Computed values

When monoclinic Cd6S2SeTe3 (Cm) is calculated with HSE06, the mean distance from Cd to its 4 nearest neighbours is 2.718 Å.
When tetragonal SnAl4Au3Y2 (P-4m2) is calculated with LDA, the density of states within about 0.4 eV of the Fermi level is 0.324 states/eV per atom.
We ran r²SCAN on tetragonal Ni4PdLa2Sb3 (P-4m2) and found that its lattice constant a is 4.371 Å and its lattice constant c is 10.16 Å.
We ran r2SCAN+SOC on a neutral Sb vacancy in Ba2Mg4Sn3Sb (P-4m2) (40-atom cell) and found that its density of states within about 0.4 eV of the Fermi level is 0.213 states/eV per atom.
We ran r²SCAN on C substituting for O (4-fold site) in high-pressure clinoenstatite (MgSiO3) (C2/c) (4.17% C) and found that its net spin moment of the cell is 2 μB and its largest spin moment on one atom is 0.976 μB.
We ran HSE06 on W6Se3S (Amm2) and found that its theoretical band gap is 0.00 eV.
We ran HISS on the orthorhombic PdZrSb (001) surface (Pnma) (7.9 Å thin film) (remark: doubtful: it includes the strain energy of another functional's geometry) and found that its surface energy is 1.74 J/m2.
When a neutral native In interstitial in triclinic Ga3In4Te6Se (P-1) (28-site supercell) is calculated with r²SCAN, the largest shift of a host atom is 3.137 Å.
We ran r2SCAN+D3(BJ) on Te incorporated on the Se sublattice in β-indium(II) selenide (on 1 of 16 sublattice sites) and found that its substitution energy is 0.53 eV.
We ran r2SCAN+D3(BJ) on monoclinic VWS4 (Cm) and found that its theoretical band gap is 0.00 eV.
We ran rVV10 on Cu substituting for Ta in 1T-TaS2 (P-3m1) (1 in 9) and found that its density of states within about 0.4 eV of the Fermi level is 0.392 states/eV per atom.
When Cu substituting for Si in A15 Mo3Si (Pm-3n) (1 in 8) is calculated with PBEsol (remark: doubtful), the substitution energy is 1.51 eV.
We ran PBEsol on YSc4N5 (I4/m) and found that its formation energy is -2.01 eV/atom.
We ran PBEsol+DMFT on a neutral Si monovacancy in tetragonal CoFe6Si (P4/mmm) (32-site supercell) and found that its largest lasting moment of a d shell in the paramagnet is 2.092 μB and its largest instantaneous moment of a d shell is 2.479 μB.
We ran vdW-DF2 on the tetragonal MnK2Cl4Br2 (101) surface (I4/mmm) (22.6 Å thin film) and found that its ionization energy is 6.72 eV.
We ran r2SCAN+SOC on Hf incorporated on the Zr sublattice in tetragonal ZrSc2Mg (P4/mmm) (on 1 of 8 sublattice sites) and found that its density of states within about 0.4 eV of the Fermi level is 1.004 states/eV per atom.
We ran r2SCAN+rVV10 on the rhombohedral Co3V (0001) surface (R-3m) (13.9 Å thin film) (remark: doubtful: it includes the strain energy of another functional's geometry) and found that its surface energy is 2.20 J/m2.
We ran r²SCAN on a neutral O monovacancy in trigonal Ti6NO (P-31c) (64-site supercell) and found that its mean outward shift of the defect site's first shell of neighbours is 0.019 Å and its largest shift of a host atom is 0.025 Å.
When trigonal TlCsTe (P3m1) is calculated with LDA, the volume is 41.4 Å³/atom.
When the tetragonal Nb2TaGe2 (100) surface (P4/mbm) (3.4 Å thin film) is calculated with PBEsol, the surface energy is 2.51 J/m2.
When a neutral native In interstitial in tetragonal SnInLa14 (P4/mmm) (pure-element reservoirs, 32-atom supercell) is calculated with r²SCAN, the formation energy is -0.26 eV.
We ran LDA on the orthorhombic Ti5C4O (010) surface (Immm) (8.5 Å thin film) (remark: doubtful: it includes the strain energy of another functional's geometry) and found that its surface energy is 1.96 J/m2.
When a (100) slab of Ag6Pt5 (thickness ≈ 9 Å, indexed as {211} in the underlying cubic cell) is calculated with PBEsol, the density of states within about 0.2 eV of the Fermi level is 0.793 states/eV per atom.
We ran PET-OMat-S (machine-learned potential) on a neutral Ti antisite on the Te site in cubic Ti3Te (Pm-3n) (32-atom cell, Ti-rich growth conditions) and found that its formation energy is 0.06 eV.
We ran rigid-ion Morse (force field) on monoclinic Si2GeO6 (C2) and found that its bulk modulus is 28 GPa.
When a neutral B interstitial defect in orthorhombic AlCo2Zr2 (Immm) (30-site supercell) is calculated with HSE06, the density of states within about 0.4 eV of the Fermi level is 0.501 states/eV per atom.
We ran PBEsol on tetragonal Ni2Rh3 (I4/mmm) (remark: doubtful: the cells may be in different spin or electronic states, so their differences needn't come from the stated change) and found that its density of states within about 0.4 eV of the Fermi level is 1.707 states/eV per atom.
When the trigonal In3Pt2 (10-10) surface (P-3m1) (11.8 Å thin film) is calculated with PBEsol, the density of states within about 0.2 eV of the Fermi level is 0.379 states/eV per atom.
We ran HSE06 on orthorhombic La3As2S (Immm) and found that its theoretical band gap is 0.00 eV.
When Pb substituting for Cu in Cu2HgSiS2Te2 (C2) (1 in 8) is calculated with PBEsol (remark: doubtful), the substitution energy is 0.82 eV.
We ran r²SCAN on Pt2PdNi4 (R3m) and found that its formation energy is 0.01 eV/atom.
When Y4Hf2AsP5 (C2/m) is calculated with r²SCAN, the volume is 21.1 Å³/atom.